Task: estimate the r²SCAN with HSE06 band edges result for the H_i defect in Sr2NF in No. 227.
Answer: E(1+/1-) - E_VBM 1.44 eV and E_CBM - E(1+/1-) 1.01 eV

Q: What does DD-RSH-CAM give for the V_P defect in YPS in No. 62?
A: The E(1+/0) - E_VBM is 0.36 eV, the E_CBM - E(1+/0) is 0.50 eV, the E(0/1-) - E_VBM is 0.45 eV and the E_CBM - E(0/1-) is 0.42 eV.

Task: estimate the HSE06 result for the F_Se defect in In2TeSe2 in No. 109.
Answer: E(1+/1-) - E_VBM 1.40 eV and E_CBM - E(1+/1-) 0.80 eV

Task: estimate the r²SCAN with HSE06 band edges result for Mo on Hf's site in HfO2 in Pca21.
Answer: E(1-/2-) - E_VBM 5.15 eV, E_CBM - E(1-/2-) 0.93 eV, E(2-/3-) - E_VBM 5.26 eV, E_CBM - E(2-/3-) 0.82 eV, E(3-/4-) - E_VBM 5.42 eV and E_CBM - E(3-/4-) 0.67 eV

Task: estimate the r²SCAN with HSE06 band edges result for interstitial H in ullmannite-type IrSbSe in P213.
Answer: E(1+/1-) - E_VBM 1.48 eV and E_CBM - E(1+/1-) 0.42 eV

Task: estimate the HSE06 result for the La_Hg defect in HgCd2O3 in No. 166 (remark: further charges may be stable).
Answer: E(1+/0) - E_VBM 1.30 eV and E_CBM - E(1+/0) 0.02 eV

Task: estimate the r²SCAN with HSE06 band edges result for the V_Si defect in FeSi4P4 in No. 1 (1a site at (0.85, 0.97, 0.7)) (remark: further charges may be stable).
Answer: E(0/1-) - E_VBM 1.25 eV, E_CBM - E(0/1-) 0.62 eV, E(1-/2-) - E_VBM 1.47 eV, E_CBM - E(1-/2-) 0.40 eV, E(2-/3-) - E_VBM 1.81 eV and E_CBM - E(2-/3-) 0.06 eV

Q: What does HSE06 give for the Sr_Hf defect in ordered Hf0.5Zr0.5O2 in No. 7 (alloy in an ordered configuration) (remark: the host may rearrange around Sr_Hf(+2); the host may rearrange around Sr_Hf(+1))?
A: The E(2+/1+) - E_VBM is 0.59 eV and the E_CBM - E(2+/1+) is 4.99 eV.